Calculated properties

compound; case; theory; remark; length of the Si–H bond [angstrom]; d(Si–Si) [angstrom]; r(Si_surf–In_ads) [angstrom]
silicon (100) surface in the 2×1 reconstruction with one hydrogen atom bonded to each dimer atom; "surface Si atom (bonded to H and 2 Si, and to In of the adsorbate; 0.1 Å above the adsorbate-free surface's top heavy atom) beside reacted InCl3 (inserted into a surface Si-Si bond), coverage 0.85 per nm²"; r²SCAN+rVV10; other products may be lower; 1.50; 2.35; 2.55